Simulation summary

* clean NiSi(010) slab (Miller indices referred to the Pnma cell with b shortest), reacted N2H4 (split into 2 × NH2 (on Si)), surface concentration Γ = 0.89 nm⁻²: r2SCAN on r2SCAN+rVV10 geometries (remark: the thin slab distorts; the surface is metastable, as it has a lower form; other products may be lower) Φ (with adsorbate) 4.15 eV
* borosilicate glass with four B to 15 Si (modelled as Si30B8O72), reaction B-O + HF → B-F + H-O of one molecule with one B-O bond, at one 1.37 Å bond picked for a low transition state, with the attacked B bonded to 3 O, and the leaving O to 1 B and 1 Si at an angle of 125° to the bond, in the product: r2SCAN+rVV10 (remark: the glass is a bond-switching model; the attacked bond doesn't fully break) distance between the attacked B and the leaving O 1.70 angstrom, distance between the attacked B and the F of the molecule 1.38 angstrom, distance d(F–H) between the molecule's F and the H being transferred 2.17 angstrom, O(leaving)–H(transferred) distance 0.97 angstrom
* 4H-SiC (P63mc), vacancy of C next to interstitial H, 4H polytype, charge 0, spin 1/2, on the quasi-cubic site of C, about Cs symmetry, nucleus: Si with 1 H at 1.75 Å and 3 C at 1.87 to 1.90 Å, with the most spin: PBEsol on HSE06 geometries integrated spin magnetization in the atom's Voronoi volume 0.237 electrons
* amorphous indium gallium zinc oxide with an atomic ratio of In:Ga:Zn = 1:1:4, Zn atom (bonded to 4 O; 2.58 Å from the defect) at interstitial H (charge +1; as a hydroxyl; nearest metals Ga at 2.5 Å, Zn at 2.5 Å, Zn at 2.6 Å, Zn at 2.7 Å and In at 2.8 Å): HSE06 on r2SCAN geometries (remark: such values missed their lab check; a learned potential made the glass) zinc-67 quadrupolar coupling C_Q -24.7 MHz
* free-standing (001) slab of polar orthorhombic (Pca21) Hf0.5Zr0.5O2 with 6 cation layers, polar axis c, Hf and Zr in alternate planes, at +1.5% biaxial strain, with 1 × (OH⁻ added on the positive face and H⁺ added on the negative face) per 27 Å² cell: one-shot HSE06 on r2SCAN+rVV10 orbitals and geometries (remark: not checked against measurements; sensitive to the arrangement of H; the k-mesh can miss a band edge) IP of the P+ surface 7.44 eV, IE of the P⁻ face 7.09 eV, E_vac − E_CBM at the positive polar face 2.24 eV, electron affinity E_vac − E_C on the side with negative bound polarization charge 1.90 eV, theoretical E_g (counting any surface states) 5.20 eV
* SiH2F on Si-terminated tetragonal WSi2(112): optB88-vdW//rev-vdW-DF2 (remark: the same calculation in rev-vdW-DF2 missed its lab check; some starts fell apart, so it may be short-lived) formation energy (gas-phase references: HF, SiH4, H2) -2.00 eV
* a free-standing (100) film of 6 cation layers cut from antipolar orthorhombic (Pbca) ZrO2, indexed on a 10.1 × 5.3 × 5.1 Å cell, at +1.5% biaxial strain, bare: r2SCAN+rVV10 (remark: not checked against measurements) ECN of cation layer 1 from each surface, averaged over the two sides 5.3, ECN of cation layer 2 from each surface, averaged over the two sides 6.8, ECN of cation layer 3 from each surface, averaged over the two sides 6.8
* α-cristobalite SiO2(101) with 4.9 single silanols per nm², reaction O-Hf(NEtMe)3* + O → O-HfO(NEtMe)2* + NEtMe (ligand's substitution by a radical; following O-H* + Hf(NEtMe)4 → O-Hf(NEtMe)3* + HNEtMe; the grafted Hf is bonded to one O and one OH of the surface), 1.63 nm² cell: rev-vdW-DF2//r2SCAN+rVV10 (remark: not checked against measurements) energy of the separated products relative to the separated reactants -2.79 eV, reaction energy from separated reactants to separated products, best site found -2.78 eV
* bare Ru(0001), reaction MoCl5 → MoCl4* + Cl* at a full inhibitor layer of butylphosphonic acid (bound by BuPO3H2 → PC4H10O3* + ½ H2; 5.7 per nm²), 1.57 nm² cell, gas at 10 Pa: transition-state theory on rev-vdW-DF2//r2SCAN+rVV10 (remark: not checked against measurements; each molecule is taken to wait as the bound ion; from a constrained structure, not a true saddle; the adsorbed precursor is ionized, so this holds only at about one per cell; the inhibitors move aside, over an unknown barrier; the reference layer relaxed to a lower form; with estimated vibrations) lg(k/s⁻¹) for the reaction starting from the adsorbed state, 400 °C -33.4
* Si(110), with one H on each top Si atom, etch step (*Si)(*SiH)2SiF + HF(g) → (*SiH)2SiF2 + *SiH (HF breaking the Si-Si back bond), 1.25 nm² cell: HSE06-D3(BJ)//r2SCAN+rVV10 (remark: not checked against measurements) E_ads of the reactant (negative if bound) -0.27 eV, product energy relative to the separated reactants -0.78 eV
* gaseous VCl3(NHMe), name: trichloro(methylamido)vanadium: PBE0-D3(BJ)//ωB97X-D3(BJ) (remark: not checked against measurements; the double hybrid and the other functionals disagree; the ion is at best metastable) adiabatic ionisation energy 8.58 eV
* (-111)-oriented monoclinic HfO2 after surface hydroxylation (2.3 × 10¹⁴ terminal and 2.3 × 10¹⁴ bridging OH groups/cm²), surface Hf atom (bonded to 6 O, and to N of the adsorbate; 1.9 Å below the adsorbate-free surface's top heavy atom) beside the adsorbed product of the step OH* + aniline → NHPh* + H2O, surface concentration Γ = 0.76 nm⁻²: PBEsol ΔSCF on r2SCAN+rVV10 geometries (remark: its lab check passed, but had no case like this; the product may have lower forms; less sure for a transition metal in a compound) hafnium 4f7/2 core-electron binding energy shift (ΔCEBE) from the same level in the substrate -0.30 eV
* an adlayer of NO on Al-terminated Al3Ti(110), 1.4 nm² cell: r2SCAN+rVV10//rev-vdW-DF2 (remark: not checked against measurements; the surface itself rearranges; at best metastable in rev-vdW-DF2) coverage-averaged adsorption energy at 2.9/nm², per adsorbate, negative when stable -3.00 eV, coverage-averaged adsorption energy at 5.7/nm², per adsorbate, negative when stable -2.72 eV
* the gas-phase dissociative electron attachment e⁻ + GeH3(NHtBu) → GeH3 + NHtBu⁻: PBE0-D3(BJ)//ωB97X-D3(BJ) (remark: not checked against measurements) thermodynamic threshold (T = 0 K) 2.56 eV
* ZB InP, In interstitial, charge +1, atom: In with 4 P at 2.53 to 2.69 Å and 1 In at 3.09 Å, bonded to the defect's own In: PBEsol ΔSCF on r2SCAN geometries (remark: such values missed their lab check, which had only other elements; one k-point can split like atoms by about 0.3 eV) In 3d BE shift vs. pristine crystal 0.35 eV
* gas-phase ion-pair formation e⁻ + Si(nPr)F2 → SiF2⁻ + nPr⁺ (rearranged) + e⁻: PBE0-D3(BJ)//ωB97X-D3(BJ) (remark: not checked against measurements) thermodynamic threshold (T = 0 K) 8.51 eV
* aqueous conversion of [Fe(NO3)(OH)(H2O)4]⁺ (octahedral, sextet, ligand bound by 1 O) to [Fe(NO3)(OH)(H2O)4]⁺ (pentagonal bipyramidal, sextet, ligand bound by 2 O), ligand, in any protonation state: nitrate: r2SCAN-D4/SMD//B3LYP-D4 with no outer waters (remark: not checked against measurements; a structure keeps a stray imaginary mode) ΔG⦵ at 25 °C -5.7 kJ/mol
* amorphous indium gallium zinc oxide with an atomic ratio of In:Ga:Zn = 10:1:1, O atom (bonded to 3 In and 1 Ga; 3.68 Å from the defect) at interstitial H (charge -1; as H on metal; nearest metals In at 1.9 Å, In at 2.3 Å, In at 2.9 Å, Ga at 3.1 Å and Ga at 3.4 Å): HSE06 on r2SCAN geometries (remark: such values missed their lab check; a learned potential made the glass; usually not the lowest form at this charge) ¹⁷O quadrupolar coupling constant C_Q 2.28 MHz
* amorphous InGaZnO4, O atom (bonded to 1 In, 1 Ga and 1 Zn at 1.82 to 2.13 Å), defect-free, quenched sample 4: LAK on r2SCAN geometries (remark: such values missed their lab check; a learned potential made the glass) ¹⁷O quadrupolar coupling constant C_Q 4.63 MHz
* gaseous Ti(OH)⁺, triplet, cation of: hydroxotitanium: r2SCAN-D4//ωB97X-D3(BJ) (remark: the singlet is spin-contaminated, so the true gap is probably about twice this; an electronic state is unsure) singlet–triplet electronic energy gap (E_S − E_T) 0.44 eV
* amorphous In-Ga oxide (In:Ga = 1:1), O atom (bonded to 1 In and 2 Ga; to 2 In and 1 Ga without the defect; 3.04 Å from the defect) at an O vacancy (charge +2; the missing O was bonded to 1 In and 2 Ga; nearest metals Ga at 1.9 Å, In at 2.5 Å, Ga at 2.7 Å, In at 3.4 Å and Ga at 3.5 Å): r2SCAN meta-GGA (remark: such values missed their lab check; a learned potential made the glass; includes a lasting rearrangement of the glass; the sign means little, as η is near 1) ¹⁷O quadrupolar coupling constant C_Q 3.53 MHz, EFG asymmetry parameter η 0.93
* gas-phase oxidative addition IrCp(CO) + H2O → IrHCp(OH)(CO): ωB97M-V//ωB97X-D3(BJ) Eckart tunneling coefficient of the highest-lying TS along the singlet reaction path at 100 °C 1, Eckart tunneling coefficient of the highest-lying TS along the singlet reaction path at 200 °C 1, Eckart tunneling coefficient of the highest-lying TS along the singlet reaction path at 300 °C 1, Eckart tunneling coefficient of the highest-lying TS along the singlet reaction path at 400 °C 1
* atomic H adsorbed on Rh(111) precovered with 6.0 N per nm², 1.01 nm² cell: optB88-vdW//rev-vdW-DF2 (remark: the same calculation in rev-vdW-DF2 missed its lab check on clean surfaces; the layer rearranges into a lower form than its reference) formation energy E_f with respect to gaseous H2 -0.27 eV, change in adsorbate binding energy from the clean surface (positive = weakened, negative = strengthened) 0.19 eV
* gas-phase DI channel e⁻ + BO2 → 2e⁻ + BO⁺ + O: PBE0-D3(BJ)//ωB97X-D3(BJ) (remark: not checked against measurements) thermodynamic threshold (T = 0 K) 18.90 eV